DFT results

At the r²SCAN level, one impact of a neutral 50 eV Ar atom on α-quartz SiO2(0001) with 9.7 geminal silanols per nm² after 6.3 OH per nm² were exchanged for F (normal incidence, impact parameter 0.42 Å to a topmost F and 1.70 Å to H at 0.1 Å below the top, T = 0 K) (remark: not checked against measurements; a longer run might end differently; one trajectory, not a mean) shows a lasting change in total energy on going from the undisturbed target and free incident particle to the relaxed target plus any departed particles at rest of 0.28 eV.
At the HSE06 ΔSCF on r²SCAN+rVV10 geometries level, a C atom (bonded to 3 H and In; one of 3 alike) of intact adsorbed InMe3 on hydroxylated (111) surface of MgO with a bridging OH coverage of 13.1 nm⁻² (surface coverage 1.09 nm⁻²) (remark: its lab check passed, but had no case like this) shows a C 1s binding energy (referenced to the vacuum level of the adsorbate-free surface, calibrated to one measured line) of 286.91 eV.
At the HSE06 on r²SCAN geometries level, an O atom (bonded to 2 In and 2 Zn; 2.68 Å from the defect) at interstitial H (charge -1; as H on metal; nearest metals Zn at 1.7 Å, Zn at 1.8 Å, In at 2.9 Å, Zn at 3.0 Å and Zn at 3.2 Å) in amorphous InZnO_x (In/Zn = 1/2) (remark: such values missed their lab check; a learned potential made the glass; usually not the lowest form at this charge) shows a NQCC C_Q for ¹⁷O of 2.40 MHz.
According to r²SCAN on rescaled PBEsol geometries, a freestanding 2.94-nm-thick (100)-oriented thin film of Ni [Fm-3m] (17-layer slab) (remark: this method missed its lab check on elements' work functions) has an electron work function of 4.95 eV.
At the DD-PBE0 on HSE06 geometries level, a selenium dopant on a nitrogen site (Se_N) in beta-Si3N4 (charge -2, spin 1/2, on the N site with 3 Si at a mean 1.74 Å, about C1 symmetry, nucleus: Si with 4 N at 1.70 to 1.75 Å, 5.51 Å from the atom with the most spin) (remark: this charge is never the stable one; the isotropic part lacks core polarization) shows a ²⁹Si isotropic hyperfine coupling constant of -15.4 MHz and an anisotropic HF interaction constant b for ²⁹Si (defined by A∥ = a + 2b) of -0.95 MHz.
According to HSE06, an oxygen divacancy (V_O–V_O) in ZrSiO4 [I41/amd] (charge -3, spin 1/2, about C1 symmetry, nucleus: Si with 3 O at 1.70 to 1.73 Å, 2.75 Å from the atom with the most spin) has a spin-up minus spin-down electron count in the atom's Voronoi cell of 0.071 electrons, a local s-channel spin population (PAW-sphere projection) of -0.006 electrons, a PAW-sphere p spin population of the atom of 0.004 electrons and a d contribution to the site's PAW-sphere spin magnetisation of 0.010 electrons.
According to LAK on r²SCAN geometries, an In atom (bonded to 5 O; to 6 O without the defect; 2.45 Å from the defect) at an O vacancy (charge 0; the missing O was bonded to 2 In and 2 Ga; nearest metals In at 1.9 Å, Ga at 2.1 Å, Ga at 2.2 Å, In at 2.4 Å and Zn at 2.9 Å) in amorphous indium gallium zinc oxide with an atomic ratio of In:Ga:Zn = 2:1:2 (remark: such values missed their lab check, which had only other elements; a learned potential made the glass; it may ionize in a larger cell) has a C_Q(¹¹⁵In) of 235 MHz.
At the r²SCAN level, one impact of a neutral 50 eV Xe atom on pristine (-111) facet of m-HfO2 (incidence along the surface normal, lateral distance 0.80 Å to the O atom 1.2 Å below the top and 1.59 Å to the Hf atom 1.2 Å below the top, slab temperature 0 K) (remark: not checked against measurements; one trajectory, not a mean) shows a lasting change in total energy on going from the undisturbed target and free incident particle to the relaxed target plus any departed particles at rest of 6.31 eV.
According to LC-ωPBE-D3(BJ)/SMD//B3LYP-D4, OH⁻-induced rupture of the Si–Si bond in the model silicon cluster SiH3-SiH3 in water (no further explicit waters, etchant at 1 mol/L, associative path) (remark: this method missed its lab check; with so few waters the separated reactants lie too high, so the etchant seems too reactive) has a free energy of the pre-reaction complex with respect to the isolated reactants at 25 °C of 16.0 kJ/mol, a G(first intermediate, adduct) − G(separated reactants) at 25 °C of -6.9 kJ/mol, a relative free energy of the bond-cleaved second intermediate bearing a new group on its center (25 °C, sum of isolated reactants set to zero) of -14.9 kJ/mol, a ΔG(separated reactants → H-transfer TS3) at 25 °C of -9.5 kJ/mol and a free energy of the product complex with respect to the isolated reactants at 25 °C of -87.1 kJ/mol.
According to optB88-vdW//rev-vdW-DF2, a layer of adsorbed C5H5 on the Si/Ti-terminated Ti5Si3(0001) slab (supercell area of 1.44 nm²) (remark: not checked against measurements; the surface itself rearranges; the program warned about an electronic state) has an average formation energy per adsorbate with respect to CH4 and H2 gases, 2.8 adsorbates/nm² of 4.38 eV.
According to PBE0-D3(BJ)/SMD//B3LYP-D4, In(OH)F(H2O)–NHIn(OH)2(H2O) + H2O (aqueous In–N cleavage, InN cluster model) (+3 explicit H2O, pure H2O, hydrolysis) (remark: this method missed its lab check; the metal has fewer neighbors than in many solids, so may react far more easily than its film; the metal may hold too few waters; ωB97M-V's barriers on metals are below measured ones; forms with a further bridge, which can be much lower, were left out) has a Gibbs free energy barrier at 25 °C (largest rise from the reactants or any preceding minimum) of 57.2 kJ/mol and a log10 of the Eyring rate constant per bond (s⁻¹) in pure water at 25 °C of 2.8.
According to HSE06, Sc on Hf's site next to W on Hf's site in HfZrO4 [Pc] (an ordered alloy, in its lowest form at each charge) (remark: the supercell may bias an open shell's anisotropy; it may have changed its form; not checked against measurements) has a change in defect formation energy at +2% biaxial strain in the (001) plane for charge state 0 of 23 meV.